First-principles data

Crystal	System	Method	Remark	Oxygen-17 quadrupolar coupling C_Q [MHz]
amorphous InGaZnO_x (In/Ga/Zn molar ratio 4/1/1)	O atom (bonded to 1 In, 1 Ga and 1 Zn; 2.83 Å from the defect) at an O vacancy holding two H (charge +2; as one H on metal and a hydroxyl; the missing O was bonded to 3 In and 1 Zn; nearest metals In at 2.1 Å, In at 2.3 Å, Zn at 2.3 Å, In at 2.6 Å and Ga at 3.3 Å)	LAK on r2SCAN geometries	such values missed their lab check; a learned potential made the glass	4.51